| Crystal | Space group | System | Method | Remark | Result |
|---|---|---|---|---|---|
| InAl3As4 | R3m | +1.6% biaxial strain in the (0001) plane, other dimensions held | GGA-PBE | - | average distance from each atom to its closest neighbor 2.516 Å; shortest In nearest-neighbour distance 2.625 Å; distance from In to its farthest first-shell neighbor 2.687 Å |
| FeCoSi4 | R-3m | +2.4% biaxial strain in the (0001) plane, other dimensions held | GGA-PBEsol | - | average distance from each atom to its closest neighbor 2.343 Å; shortest Si nearest-neighbour distance 2.342 Å; distance from Si to its farthest first-shell neighbor 2.354 Å |
| SnSTe | - | sheet | GGA-PBEsol | - | average distance from each atom to its closest neighbor 2.783 Å; thickness t measured between outermost atomic centres 3.990 Å; lattice parameter a 3.570 Å; average distance from the Sn site to its 6 nearest neighbors 2.887 Å |
| InGa2B2P5 | I-4m2 | +1% biaxial strain in the (001) plane, other dimensions held | GGA-PBEsol | - | average distance from each atom to its closest neighbor 2.194 Å; shortest P nearest-neighbour distance 2.085 Å; distance from P to its farthest first-shell neighbor 2.324 Å |
| cubic perovskite SrTiO3 | - | +1.6% biaxial strain in the (001) plane, other dimensions held | DFT-LDA | - | average distance from each atom to its closest neighbor 2.108 Å; shortest Sr nearest-neighbour distance 2.753 Å; distance from Sr to its farthest first-shell neighbor 2.774 Å |
| Pb2SeTe | Pmc21 | +3% biaxial strain in the (100) plane, other dimensions held | GGA-PBEsol | - | average distance from each atom to its closest neighbor 2.993 Å; shortest Te nearest-neighbour distance 3.147 Å; distance from Te to its farthest first-shell neighbor 3.406 Å |
| InAlO3 | R3m | +1.6% uniaxial strain along [0001], other dimensions held | GGA-PBE | - | average distance from each atom to its closest neighbor 1.970 Å; shortest Al nearest-neighbour distance 1.892 Å; distance from Al to its farthest first-shell neighbor 1.939 Å |
| Ca2LaFeO6 | R-3 | -3.6% biaxial strain in the (0001) plane, other dimensions held | GGA-PBE | - | average distance from each atom to its closest neighbor 1.980 Å; shortest Fe nearest-neighbour distance 1.850 Å; distance from Fe to its farthest first-shell neighbor 1.850 Å |
| Ge2P2Te | - | sheet, -1.2% biaxial strain in its plane | GGA-PBEsol | - | average distance from each atom to its closest neighbor 2.411 Å; thickness t measured between outermost atomic centres 7.708 Å; shortest Te nearest-neighbour distance 2.774 Å; distance from Te to its farthest first-shell neighbor 2.774 Å |
| CaVO3 | Pm-3m | on the lattice of CaSnO3 | GGA-PBE | - | average distance from each atom to its closest neighbor 2.202 Å; average distance from the V site to its 6 nearest neighbors 2.033 Å |
| In2Al2PBi3 | Pmm2 | +2.4% biaxial strain in the (010) plane, other dimensions held | GGA-PBEsol | - | average distance from each atom to its closest neighbor 2.659 Å; shortest Bi nearest-neighbour distance 2.786 Å; distance from Bi to its farthest first-shell neighbor 2.918 Å |
| Ba4Sb2O | I4/mmm | on the lattice of Sr4Sb2O | GGA-PBEsol | - | average distance from each atom to its closest neighbor 2.820 Å; avg. 1NN shell distance (Ba site) 2.617 Å |
| HfZr3N4 | C2/m | -3% uniaxial strain along [100], other dimensions held | r²SCAN | - | average distance from each atom to its closest neighbor 2.234 Å; shortest Zr nearest-neighbour distance 2.256 Å; distance from Zr to its farthest first-shell neighbor 2.297 Å |
| Au2GeS3 | Cc | - | GGA-PBEsol | doubtful | average distance from each atom to its closest neighbor 2.281 Å; average distance from the Au site to its 4 nearest neighbors 2.549 Å |
| BaSnCO | P3m1 | on the lattice of BaGeCO | GGA-PBEsol | - | average distance from each atom to its closest neighbor 2.152 Å; average distance from the Sn site to its 4 nearest neighbors 2.091 Å |
| ZrTiGe2Si2 | C2 | +3% biaxial strain in the (001) plane, other dimensions held | r²SCAN | - | average distance from each atom to its closest neighbor 2.664 Å; shortest Si nearest-neighbour distance 2.651 Å; distance from Si to its farthest first-shell neighbor 3.432 Å |